r²SCAN+U+rVV10 gives tetragonal InF in P4/nmm, No. 129 (nonmagnetic calculation) a mass per unit volume of 6.03 g/cm3 and a D(E_F) of 0.076 per eV per atom.
r²SCAN+rVV10 gives BaFe2As2 in I4/mmm a mass per unit volume of 6.27 g/cm3, a decomposition energy (negative if stable) of -88 meV/atom and an atomisation energy per atom of 4.33 eV per atom.
DFT-r2SCAN gives tetragonal ScUO4 in I4/mcm, No. 140 a mass per unit volume of 8.15 g/cm3, a decomposition energy (negative if stable) of 14 meV/atom and an atomisation energy per atom of 7.15 eV per atom.
r²SCAN+rVV10 predicts that trigonal Na2PdC2 in P-3m1, No. 164 has a mass per unit volume of 3.33 g/cm3 and an atomisation energy per atom of 4.42 eV per atom.
DFT-PBEsol gives PbSc2O4 in Cmcm a mass per unit volume of 6.71 g/cm3.
vdW-DF3-opt2 predicts that orthorhombic SrI2 in Pnnm, No. 58 has a mass per unit volume of 4.15 g/cm3 and a decomposition energy (negative if stable) of 36 meV/atom. In the lab, SrI2 (Pbca) shows a density of 4.55 g/cm³.
DFT-r2SCAN predicts that monoclinic LiBeN in P21/c, No. 14 has a mass per unit volume of 2.02 g/cm3, a decomposition energy (negative if stable) of 110 meV/atom and an atomisation energy per atom of 4.28 eV per atom.
DFT-r2SCAN gives cubic FeBe3 in Pm-3m, No. 221 a mass per unit volume of 4.03 g/cm3, a decomposition energy (negative if stable) of 12 meV/atom, an atomisation energy per atom of 4.18 eV per atom and a D(E_F) of 0.19 per eV per atom.
DFT-PBE predicts that NaSrAuGe in Ama2 has a mass per unit volume of 6.09 g/cm3, a decomposition energy (negative if stable) of 34 meV/atom, an atomisation energy per atom of 2.86 eV per atom and a D(E_F) of 0.05 per eV per atom.
DFT-r2SCAN gives orthorhombic Cr3TcO8 in Cmmm, No. 65 a mass per unit volume of 5.35 g/cm3, a decomposition energy (negative if stable) of -31 meV/atom, an atomisation energy per atom of 5.37 eV per atom and a D(E_F) of 0.17 per eV per atom.
DFT-r2SCAN predicts that cubic Ba2YbRuO6 in Fm-3m, No. 225 has a mass per unit volume of 7.51 g/cm3, a decomposition energy (negative if stable) of -81 meV/atom and an atomisation energy per atom of 5.60 eV per atom.
DFT-r2SCAN predicts that BaCeO3 in Pnma has a mass per unit volume of 6.30 g/cm3, a decomposition energy (negative if stable) of -39 meV/atom and an atomisation energy per atom of 6.33 eV per atom. Experiment gives it a density of 6.355 g/cm³ (perovskite type, X-ray cell volume).
r²SCAN+U predicts that orthorhombic CsZnFeF6 in Imma, No. 74 has a mass per unit volume of 4.31 g/cm3.
DFT-PBE gives pyrite-type RuS2 in Pa-3, No. 205 a mass per unit volume of 6.09 g/cm3, a decomposition energy (negative if stable) of -314 meV/atom and an atomisation energy per atom of 4.86 eV per atom. Measurements on it find a density of 6 g/cm³ (laurite, pyrite type) and a cohesive energy of 4.88 eV per atom.
DFT-r2SCAN predicts that K2ZnO2 in Ibam has a mass per unit volume of 3.49 g/cm3, a decomposition energy (negative if stable) of -18 meV/atom and an atomisation energy per atom of 3.25 eV per atom. In the lab, it shows a density of 3.36 g/cm³ (orthorhombic).
r²SCAN+rVV10 predicts that monoclinic NaAgAl2S4 in Pc, No. 7 has a mass per unit volume of 2.97 g/cm3, a decomposition energy (negative if stable) of 15 meV/atom and an atomisation energy per atom of 4.15 eV per atom.
DFT-r2SCAN predicts that trigonal Hf2GeO2 in P-3m1, No. 164 has a mass per unit volume of 10.60 g/cm3, a decomposition energy (negative if stable) of 242 meV/atom, an atomisation energy per atom of 6.77 eV per atom and a D(E_F) of 0.19 per eV per atom.
DFT-PBE gives hexagonal KCuTe in P63/mmc, No. 194 a mass per unit volume of 4.30 g/cm3 and an atomisation energy per atom of 2.87 eV per atom.
r²SCAN+D4 predicts that rhombohedral TiTe2 in R-3m, No. 166 has a mass per unit volume of 5.85 g/cm3 and a D(E_F) of 0.401 per eV per atom. In the lab, TiTe2 (P-3m1) shows a density of 6.24 g/cm³.
DFT-r2SCAN predicts that LiSbSi2O6 in Cc has a mass per unit volume of 3.09 g/cm3, a decomposition energy (negative if stable) of 66 meV/atom and an atomisation energy per atom of 5.52 eV per atom.
DFT-r2SCAN predicts that hexagonal ThRh6SnAs3 in P-6m2, No. 187 has a mass per unit volume of 10.88 g/cm3, an atomisation energy per atom of 5.29 eV per atom and a D(E_F) of 0.419 per eV per atom.
DFT-PBE predicts that alpha-BaZn2As2 in Pnma has a mass per unit volume of 5.85 g/cm3, a decomposition energy (negative if stable) of -96 meV/atom and an atomisation energy per atom of 2.70 eV per atom.
DFT-r2SCAN predicts that tetragonal ThSiO4 in I41/a, No. 88 has a mass per unit volume of 7.45 g/cm3, a decomposition energy (negative if stable) of 44 meV/atom and an atomisation energy per atom of 7.24 eV per atom. As measured, ThSiO4 (tetragonal, I41/amd) has a density of 6.7 g/cm³ (298 K).
DFT-PBEsol gives orthorhombic CaFe2AsN in Cmcm, No. 63 a mass per unit volume of 6.18 g/cm3 and a D(E_F) of 0.60 per eV per atom.
DFT-PBE predicts that spinel LiMn2O4 has a mass per unit volume of 4.44 g/cm3, a decomposition energy (negative if stable) of -27 meV/atom, an atomisation energy per atom of 4.99 eV per atom and a D(E_F) of 0.26 per eV per atom. As measured, LiMn2O4 (Fd-3m) has a density of 4.2 g/cm³ (spinel, theoretical (X-ray) density).
r²SCAN+U gives monoclinic CuNi(SeO3)2 in P21/c, No. 14 a mass per unit volume of 5.55 g/cm3 and a decomposition energy (negative if stable) of 18 meV/atom.
DFT-r2SCAN predicts that perovskite LuGaO3 in Pnma has a mass per unit volume of 9.12 g/cm3, a decomposition energy (negative if stable) of 35 meV/atom and an atomisation energy per atom of 6.11 eV per atom. In experiments on LuGaO3 (phase not stated), the density is 8.8 g/cm³.
DFT-r2SCAN predicts that Eu2Pt2Cd in Immm has a mass per unit volume of 11.38 g/cm3, a decomposition energy (negative if stable) of 15 meV/atom, an atomisation energy per atom of 4.26 eV per atom and a D(E_F) of 0.74 per eV per atom.
DFT-PBE predicts that cubic Ru2HfGe in Fm-3m, No. 225 has a mass per unit volume of 12.27 g/cm3, an atomisation energy per atom of 6.53 eV per atom and a D(E_F) of 0.03 per eV per atom.
DFT-r2SCAN predicts that tetragonal Ti4Nb13 in I4/m, No. 87 has a mass per unit volume of 7.68 g/cm3, a decomposition energy (negative if stable) of 26 meV/atom, an atomisation energy per atom of 5.99 eV per atom and a D(E_F) of 1.38 per eV per atom.
DFT-r2SCAN predicts that tetragonal ZrZnAl2 in I4/mmm, No. 139 has a mass per unit volume of 5.14 g/cm3, a decomposition energy (negative if stable) of 73 meV/atom, an atomisation energy per atom of 4.03 eV per atom and a D(E_F) of 0.39 per eV per atom.
r²SCAN+rVV10 gives monoclinic CsKBe2O3 in C2/m, No. 12 a mass per unit volume of 3.37 g/cm3, a decomposition energy (negative if stable) of 41 meV/atom and an atomisation energy per atom of 4.87 eV per atom.